Crystal, Space group, Case, Theory, Remark, Electron affinity [eV]
Sr₄SbBr₅, C2/m, "(010) slab, 9.2 Å slab", BEEF-vdW, -, 3.12
BaSnS₃, Pnma, "(001) slab, 7.3 Å slab", r2SCAN+D3(BJ), -, 3.43
Ca₃SiO₄Br₂, P-1, "(010) slab, 14.6 Å slab", r2SCAN+rVV10, -, 1.62
scheelite-type dysprosium orthovanadate, -, "(001) slab, 5.6 Å slab", GGA-PBEsol, -, 5.72
Cs₂PtH₄, P4₂/mnm, "(100) slab, 6.1 Å slab", r²SCAN, -, 0.84
Pb₄Se₃Te, P4/mmm, "(110) slab, 9.3 Å slab", GGA-PBEsol, -, 3.93
Mo₂SSe₃, -, 2D form, r²SCAN, doubtful, 4.29
Cd₃ZnSTe₃, R3m, "(11-20) slab, 11.0 Å slab", LDA, -, 4.24
RuSe2, Pa-3, "(001) surface, 6.0 Å film", AM05, -, 4.13
CsNaHgTe₂, I-4m2, "(100) slab, 7.1 Å slab", HSE, -, 3.29
K₂ThAu₂Te₄, C2/m, "(010) slab, 9.1 Å slab", HSE, -, 3.16
Li₄UO₅, I4/m, "(110) slab, 9.5 Å slab", TASK, -, 2.75
SrIrCoO₆, P312, "(11-20) slab, 10.1 Å slab", HSE, doubtful, 6.46
RbLi₂F₃, I4/mmm, "(100) slab, 9.6 Å slab", GGA-PBEsol, -, 0.94
SiGe, Pmma, "(001) surface, 16.6 Å film, hydrogen-capped", HSEsol+SOC, -, 3.53
distrontium silicate, P2₁/m, "(100) slab, 10.4 Å slab", SCAN+rVV10, -, 1.88